Calculated properties

Task: estimate the DFT (PBEsol) result for Cd replacing In in Y₃Co₃In (space group No. 63) (1-in-6 replacement).
Answer: density of states N(E) averaged over approximately EF ± 0.4 eV 0.936 states/eV per atom, spin polarization near the Fermi level -7.59 %, M_tot per cell 4.55 μ_B and maximum site-projected spin moment 0.489 μ_B

Q: What does HSE06 hybrid DFT give for the (100) surface of MgLaZn2In (space group I-4m2) (8.8 Å film) (remark: doubtful: it includes the strain energy of another functional's geometry)?
A: The surface energy is 1.1 J/m².